Calculated properties

| Compound | Space group | Method | ρ [g/cm^3] | Energy relative to competing phases [meV per atom] | Electronic density of states at the Fermi level N(EF) [per eV per atom] |
|---|---|---|---|---|---|
| HoFeC2 | Cc | r2SCAN | 8.40 | 19 | 0.11 |